Task: estimate the r2SCAN result for Sn2CuPd9 (space group P4/mmm, tetragonal).
Answer: electrons per atom (filled shells, Sn 5p) 2.4 and band centre from the Fermi level (filled shells, Sn 5p) -4.24 eV

Q: What does r2SCAN+rVV10 give for C9H18Cl4N3O2P3 (space group P-1)?
A: The electrons per atom (filled shells, O 2p) is 4.7, the band centre from the valence band top (filled shells, O 2p) is -3.87 eV, the electrons per atom (filled shells, N 2p) is 4.3, the band centre from the valence band top (filled shells, N 2p) is -2.44 eV, the electrons per atom (filled shells, Cl 3p) is 5.2 and the band centre from the valence band top (filled shells, Cl 3p) is -2.58 eV.

Q: What does r2SCAN give for Zn2AuGd (space group Cmcm, orthorhombic)?
A: The electrons per atom (filled shells, Gd 5d) is 2.7, the band centre from the Fermi level (filled shells, Gd 5d) is -2.37 eV, the electrons per atom (filled shells, Gd 4f) is 7.1, the band centre from the Fermi level (filled shells, Gd 4f) is -5.51 eV, the electrons per atom (filled shells, Au 5d) is 9.6 and the band centre from the Fermi level (filled shells, Au 5d) is -5.04 eV.

Task: estimate the r2SCAN result for ordered Zr0.5Ti2.5Ru2 (space group P4/mmm, tetragonal).
Answer: electrons per atom (filled shells, Zr 4d) 3.4, band centre from the Fermi level (filled shells, Zr 4d) -1.31 eV, electrons per atom (filled shells, Ti 3d) 2.8, band centre from the Fermi level (filled shells, Ti 3d) -2.32 eV, electrons per atom (filled shells, Ru 4d) 7.4 and band centre from the Fermi level (filled shells, Ru 4d) -2.95 eV

Q: What does r2SCAN+rVV10 give for ScTl2NaI6 (space group R3, rhombohedral)?
A: The electrons per atom (filled shells, Tl 6s) is 2.0, the band centre from the valence band top (filled shells, Tl 6s) is -3.95 eV, the electrons per atom (filled shells, Tl 6p) is 0.9, the electrons per atom (filled shells, Sc 3d) is 1.6, the electrons per atom (filled shells, I 5p) is 5.4 and the band centre from the valence band top (filled shells, I 5p) is -1.50 eV.

Q: What does r2SCAN give for TlCdCe (space group P63/mmc, hexagonal)?
A: The electrons per atom (filled shells, Ce 5d) is 2.2, the band centre from the Fermi level (filled shells, Ce 5d) is -1.87 eV, the electrons per atom (filled shells, Ce 4f) is 1.2, the band centre from the Fermi level (filled shells, Ce 4f) is -0.58 eV, the electrons per atom (filled shells, Cd 4d) is 9.9 and the band centre from the Fermi level (filled shells, Cd 4d) is -9.14 eV.

Task: estimate the r2SCAN+rVV10 result for ordered Hf0.2Ti0.8Se2 (space group P-3m1, trigonal).
Answer: electrons per atom (filled shells, Hf 5d) 2.8, electrons per atom (filled shells, Ti 3d) 2.6, band centre from the Fermi level (filled shells, Ti 3d) -3.01 eV, electrons per atom (filled shells, Se 4p) 4.5 and band centre from the Fermi level (filled shells, Se 4p) -2.99 eV

Q: What does r2SCAN give for Cu2GdSi2 (space group I4/mmm, tetragonal)?
A: The electrons per atom (filled shells, Gd 5d) is 2.4, the band centre from the Fermi level (filled shells, Gd 5d) is -3.01 eV, the electrons per atom (filled shells, Gd 4f) is 7.0, the band centre from the Fermi level (filled shells, Gd 4f) is -5.19 eV, the electrons per atom (filled shells, Cu 3d) is 9.7 and the band centre from the Fermi level (filled shells, Cu 3d) is -3.84 eV.